full-Heusler Rh2MnSb (Fm-3m) by r²SCAN → μ_Rh 0.64 Bohr magnetons, μ_Mn 4.08 Bohr magnetons, μ_Sb 0.05 Bohr magnetons
AlIrVHf (F-43m) by r²SCAN shifted to the HSE06 gap → coefficient of direct absorption for 589 nm light 3.3 per μm, ideal solar conversion efficiency of a 0.5 micron thick PV cell without phonon-assisted absorption 17.3 %
NaFeVSe3 (P21/m) by r²SCAN → total magnetic moment per atom 0.3 Bohr magnetons per atom
ZrHf₃Sr₄O₁₂ (P-1) by r²SCAN → bulk modulus (K) 165 GPa